First-principles data

compound, symmetry, functional, average volume per atom [Å³ per atom]
Mn1 Si2 W5, "P-4m2, no. 115", MACE-MPA-0 (machine-learned potential), 14
MoAl, P4/nmm, DFT (r2SCAN), 15
Hf1 N2 Sr1, "P4/nmm, no. 129", DFT-PBEsol, 16
In7 Sn2, "P-31m, no. 162", PET-OMAD-S (machine-learned potential), 26